derived from the RPA on formation and cohesion (on r2SCAN's orbitals) run on orthorhombic perovskite lanthanum yttriate finished: RPA formation energy per O atom = -6.24 eV
derived from the RPA on formation and cohesion (on r2SCAN's orbitals) run on β-magnesium molybdate finished: RPA formation energy per O atom = -3.57 eV
derived from the RPA on formation and cohesion (on r2SCAN's orbitals) run on orthorhombic AlSc2LaBa2O8 (Pmc2_1) finished: RPA formation energy per O atom = -6.17 eV